CaCu$_{2}$Al$_{2}$ in #139 by r2SCAN => share of sunlight that a flat surface absorbs 27 %, plasmonic quality −ε1/ε2 at 555 nm 1.03, reflectance at 555 nm 69 %, transmittance of daylight through a film 10 nm thick 32 %, contrast of the reflectance between polarisations at 555 nm 10 points, ratio of the second-greatest to the greatest of the three principal plasma energies 1